TlRh<sub>2</sub>O<sub>4</sub> [Pmmn, No. 59] by r²SCAN → cell volume per atom 14.9 A^3/atom
CsMg4B3N6 [P21/c] by r²SCAN → cell volume per atom 16.0 A^3/atom
BaGa12O19 [P63mc], (0001) surface by r²SCAN (remark: may be polar) → surface energy σ 1.24 J/m^2
Cd<sub>16</sub>Ga<sub>15</sub>SbO<sub>16</sub>N<sub>16</sub> [P1, No. 1] by HSE06 → E<sub>form</sub> -0.74 eV/atom
BaCaH4 [Pnma] by G0W0 with spin-orbit coupling → theoretical band gap 3.41 eV
La<sub>2</sub>Ti<sub>2</sub>Si<sub>2</sub>O<sub>11</sub> [P2<sub>1</sub>/c, No. 14], (10-1)-oriented surface by r²SCAN (remark: perhaps lowered by a distortion) → surface energy σ 1.07 J/m^2
PdGeTe<sub>3</sub> [R-3m, No. 166] by r2SCAN+rVV10 → rigidity modulus 22 GPa, Young's modulus E 55 GPa
ScTa40Sb8Se8 [C2] by r²SCAN → cell volume per atom 20.7 A^3/atom
MoNiP<sub>2</sub> [P6<sub>3</sub>/mmc, No. 194] by r²SCAN → crystallographic density D<sub>x</sub> 6.72 g/cm^3, cohesive energy per atom 4.89 eV/atom, DOS(E<sub>F</sub>) 0.257 per eV per atom
alpha-quartz silicon(IV) oxide [P3<sub>2</sub>21, No. 154] by r²SCAN → total magnetic moment per atom 0.00 μB per atom
LiSrBeO(BO3) [P31c] by r²SCAN → crystallographic density D<sub>x</sub> 3.42 g/cm^3, energy relative to competing phases 74 meV/atom, cohesive energy per atom 5.88 eV/atom
ScCo2Si2 [I4/mmm] by r²SCAN → bulk modulus K 172 GPa
Sm(HSeO<sub>3</sub>)(SeO<sub>3</sub>)·2H<sub>2</sub>O [P2<sub>1</sub>2<sub>1</sub>2<sub>1</sub>, No. 19] by derived from HSE06, and from the study of self-trapping (r2SCAN+rVV10, with the carrier's self-interaction removed), with any spin-orbit correction (remark: 4f levels left out) → theoretical E<sub>g</sub> (incl. any SOC shift) − STH level depth 3.19 eV
TlBi<sub>15</sub>O<sub>8</sub>F<sub>32</sub> [P1, No. 1] by DD-RSH-CAM with spin-orbit coupling → theoretical band gap 5.31 eV
Cs<sub>3</sub>BiSe<sub>3</sub> [P2<sub>1</sub>3, No. 198], (100)-oriented surface by r2SCAN+rVV10 → surface energy σ 0.24 J/m^2
Er<sub>5</sub>Pd<sub>2</sub>Cu<sub>2</sub> [I4/mmm, No. 139], hydrogen interstitial defect by r²SCAN (remark: in a cell of 18 atoms) → H binding energy (one added atom) 1.09 eV, ΔV on adding one H atom -0.5 Å³
Hf<sub>16</sub>Ti<sub>6</sub>IrAsO<sub>48</sub> [Cmmm, No. 65] by r²SCAN → rigidity modulus 107 GPa, Young's modulus E 278 GPa
full-Heusler ScCo<sub>2</sub>Si by r²SCAN → E<sub>form</sub> -0.53 eV/atom
ordered Rb<sub>0.5</sub>K<sub>0.5</sub>TaTeO<sub>6</sub> [Imm2, No. 44] by r²SCAN → crystallographic density D<sub>x</sub> 5.72 g/cm^3, energy relative to competing phases 0 meV/atom, cohesive energy per atom 5.25 eV/atom
CsBaPtAu<sub>2</sub> [Cmcm, No. 63], (010)-oriented surface by r²SCAN → surface energy σ 0.07 J/m^2
Sr<sub>3</sub>SnSe<sub>4</sub> [I-43m, No. 217] by G0W0 with spin-orbit coupling → theoretical band gap 3.20 eV
Pb<sub>2</sub>HfS<sub>4</sub> [Pbam, No. 55], (100)-oriented surface by r2SCAN+rVV10 (remark: perhaps lowered by a distortion) → surface energy σ 0.43 J/m^2
RbMg<sub>2</sub>BiTe [Pnma, No. 62] by HSE06+D3 → theoretical lowest direct bandgap 1.48 eV, theoretical band gap including spin-orbit coupling 1.10 eV, crystallographic density D<sub>x</sub> 4.92 g/cm^3, energy relative to competing phases -11 meV/atom
Lu2Se3 [R-3m] by r2SCAN+D4 → crystallographic density D<sub>x</sub> 7.21 g/cm^3, energy relative to competing phases 83 meV/atom
NiCuBe<sub>2</sub> [Fm-3m, No. 225], (331)-oriented surface, spin-restricted by r²SCAN → work function φ 4.79 eV
Si<sub>3</sub>C<sub>2</sub>S<sub>2</sub> [P-4m2, No. 115] by r2SCAN+rVV10 → total magnetic moment per atom 0.00 μB per atom
KTmZrSe<sub>4</sub> [P2/c, No. 13] by r2SCAN+rVV10 (remark: 4f moments left out) → total magnetic moment per atom 0.00 μB per atom
Cd<sub>2</sub>O(SO<sub>4</sub>) [C2/c, No. 15] by r²SCAN → bulk modulus K 74 GPa
Zr2Al5Ge [Cmmm], (001) surface by r²SCAN → work function φ 3.95 eV
Mn3Sc4Cr2O12 [I41/amd] by r²SCAN → largest local moment 4.02 Bohr magnetons, saturation magnetic polarisation J<sub>s</sub> 0.43 T, energetic preference for ferromagnetism over the lowest-lying alternative ordering -31 meV per magnetic atom
Ta<sub>27</sub>Fe<sub>24</sub>Si [R-3m, No. 166], (0001)-oriented surface by r²SCAN (remark: on the Ta side of (0001), next to Ta) → E<sub>a</sub>(CH<sub>4</sub>(g) dissociative adsorption, r2SCAN) 0.24 eV, energy barrier for CH<sub>4</sub> dissociation from the molecularly adsorbed state (r²SCAN) 0.50 eV, CH<sub>4</sub> dissociation TS energy (r2SCAN) 0.24 eV, r2SCAN dissociative adsorption energy of CH<sub>4</sub> (adjacent fragments) -1.20 eV
NbW<sub>2</sub>B [Cmcm, No. 63] by r²SCAN → rigidity modulus 178 GPa, Young's modulus E 446 GPa